Calculations on SrGdAuTe2Se (Cmcm, No. 63) with r2SCAN+rVV10 yield an electric field gradient Vzz at Au of -5.96 ×10²¹ V/m², an asymmetry parameter η of the Au EFG tensor of 0.65, an unsigned quadrupole coupling constant (QCC) of Au of 78.9 MHz and a highest NQR transition frequency for Au of 42.1 MHz.

Calculations on the samarium iron aluminum sulfide Sm3FeAlS7 (P6_3, No. 173) with r²SCAN yield an energy span of the magnon dispersion of 35 meV.

Calculations on the sodium praseodymium iridium oxide NaPr2IrO6 (P2_1/c, No. 14) with r²SCAN yield a root-mean-square displacement of Na along one axis at 298 K of 0.085 Å, a root-mean-square displacement of Pr along one axis at 298 K of 0.076 Å, a root-mean-square displacement of Ir along one axis at 298 K of 0.058 Å and a root-mean-square displacement of O along one axis at 298 K of 0.087 Å.

With r2SCAN+SOC, we obtain for the manganese nickel rhodium nitride Mn2NiRhN (P4/mmm, No. 123) an orbital magnetic moment of manganese with spins along c of 0.009 Bohr magnetons and a Mn orbital moment for magnetization along the a axis of 0.014 Bohr magnetons.

Calculations on Tl3Cd2NpSe6 (C2/m) with r2SCAN+rVV10 yield a DOS-weighted average of E − E_VBM over occupied Np 5f states of -1.28 eV and a DOS-weighted average of E − E_VBM over occupied Se 4p states of -2.34 eV.

With HSE06+SOC, we obtain for the junction between InAlP (43.75% In) and Ge on a (110) Ge substrate (remark: this method failed a lab check: barrier for electrons) a CBO (second layer relative to the first layer) of -0.161 eV.

Calculations on TaPt5 (Cmmm) with r²SCAN yield an asymmetry parameter η of the Ta EFG tensor of 0.57.

With r²SCAN, we obtain for the calcium iridium silicide CaIr3Si2 (Imma, No. 74) a width of the hyperbolic frequency range of 0.12 eV.

With r²SCAN, we obtain for TaN deposited on ZnTe (110) a specific interfacial energy of 0.82 J/m^2.

With r²SCAN, we obtain for Ti5CrMn4 intermetallic (P4/mmm, No. 123) a V/N of 14.0 A^3/atom.

With r2SCAN with HSE06 band edges, we obtain for a Pb_{Bi} center in YBi(PO4)2 (I-4m2, No. 119) (in the growth that favours it most) a charge-state +1 formation energy (EF at the VB maximum) of 0.02 eV.

Calculations on FeSe2 (001) on a Nb2O5 (100) substrate with r2SCAN+rVV10 with HSE06 band edges yield a VBO (film relative to the substrate) of 2.86 eV and a CBO (film relative to the substrate) of 0.32 eV.

When LuVO4 (I41/amd) is measured, the band gap is 3.8 eV (single crystal). With G₀W₀@HSE06, we obtain for zircon LuVO4 (on the r2SCAN structure) a calculated smallest direct gap of 5.26 eV.

With r²SCAN, we obtain for 197Au Mössbauer spectroscopy of Au2ZrGa intermetallic (I4/mmm, No. 139) a quadrupole splitting (QS) at the Au site of -0.13 mm/s, an electric field gradient Vzz at Au of -1.27 ×10²¹ V/m² and an asymmetry parameter η of the Au EFG tensor of 0.00.

With r²SCAN, we obtain for Ni2IrZn (Cmmm) an unsigned quadrupole coupling constant (QCC) of Ir of 32.2 MHz and a highest NQR transition frequency for Ir of 17.3 MHz.

With r2SCAN+rVV10, we obtain for a cubic C (110)/Rb2PbCl6 (110) junction a work of separation (WoS) of 0.58 J/m^2 and an interfacial dipole energy of -1.28 eV.

With r²SCAN, we obtain for SrPtGa4 intermetallic (Cmcm, No. 63) an electric field gradient Vzz at Pt of 6.22 ×10²¹ V/m² and an asymmetry parameter η of the Pt EFG tensor of 0.48.

Calculations on the strontium chromium arsenide SrCr2As2 (I4/mmm, No. 139) with r2SCAN+SOC yield an orbital magnetic moment of chromium with spins along c of -0.008 Bohr magnetons and a Cr orbital moment for magnetization along the a axis of -0.012 Bohr magnetons.

With r2SCAN+SOC, we obtain for CaGeIrO6 (P-31c, No. 163) a magnetocrystalline anisotropy constant of 16.9 MJ/m³ and a MAE of 12 meV per magnetic atom.

Calculations on RuI2Cl2 (Cmmm, No. 65) with r²SCAN yield a spin wave stiffness parameter Dsw of 169 meV Å² and an exchange stiffness coefficient of 0.37 pJ/m.

Calculations on SrLaPtAu intermetallic (Amm2, No. 38) with r²SCAN yield an electric field gradient Vzz at Pt of 15.5 ×10²¹ V/m², an asymmetry parameter η of the Pt EFG tensor of 0.74, an electric field gradient Vzz at Au of 13.8 ×10²¹ V/m² and an asymmetry parameter η of the Au EFG tensor of 0.48.

Calculations on Pnnm In4Se3(100) on R-3m GeSb2Te4(0001) with r2SCAN+rVV10 with HSE06 band edges (remark: this method missed its lab check) yield a VBO (film relative to the substrate) of 0.11 eV and a CBO (film relative to the substrate) of 0.60 eV.

With r2SCAN+SOC, we obtain for Mn3Rh5 intermetallic (Amm2, No. 38) a magnetocrystalline anisotropy constant of 0.27 MJ/m³, a MAE of 0.062 meV per magnetic atom and a magnetocrystalline anisotropy field μ₀H_A of 1.9 T.

Calculations on the yttrium vanadium oxide YVO3 (P2_1/c, No. 14) with r2SCAN+U yield an effective electron mass at 11° to the [101] direction of 3.1 m₀, an effective electron mass at 26° to the c direction of 4.5 m₀ and an effective mass of electrons along the crystallographic b axis of 7.7 m₀.

Calculations on the zirconium titanium palladium antimonide Zr2TiPd4Sb4 (I-42m, No. 121) with r2SCAN+SOC (remark: The undoped crystal's own electrons and holes change the coefficient by 10 μV/K or more up to 10¹⁸ per cm³ at 600 K and up to 10¹⁹ at 900 K, and the second set's often at heavier doping and lower temperature too. Those values hang on the gap, and on giving electrons and holes the same relaxation time. HSE06 gives these bands a gap of 0.79 eV) yield a S (undoped, τ ∝ 1/DOS, 300 K) of 128 μV/K.

Calculations on 197Au Mössbauer spectroscopy of Fe2AuAl intermetallic (I4/mmm, No. 139) with r²SCAN yield a quadrupole splitting (QS) at the Au site of -2.44 mm/s, an electric field gradient Vzz at Au of -23.0 ×10²¹ V/m² and an asymmetry parameter η of the Au EFG tensor of 0.00.

With r²SCAN, we obtain for a-Ti0.7Mg0.3O1.7 deposited on Ge (remark: a learned potential made the glass; this method failed its lab check) a dielectric film density of 3.322 g/cm3 and an insulator's high-frequency relative permittivity ε∞ of 4.204.

With r2SCAN with hybrid band edges, we obtain for amorphous Ba0.9Mg0.1O1 on GaN (remark: a learned potential made the glass; this method failed a lab check: barrier for electrons) a CBO (insulator relative to the semiconductor) of 1.264 eV.

Calculations on the bismuth indium selenide Bi3InSe6 (R3m, No. 160) with HSE06+SOC yield an intrinsic Seebeck coefficient at 300 K of -174 μV/K.

With HSE06+SOC, we obtain for electrons in BiSb3S6 (P21/m) a S (600 K, doping 1e+21 cm⁻³) of -41 μV/K.

Calculations on the lanthanum cobalt telluride La12Co6Te (Im-3, No. 204) with r2SCAN+SOC yield a magnetocrystalline anisotropy constant of 0.085 MJ/m³ and a MAE of 0.048 meV per magnetic atom.

Calculations on the iron aluminum germanide Fe6Al5Ge (P2/m, No. 10) with r²SCAN yield an E_form of -0.16 eV/atom.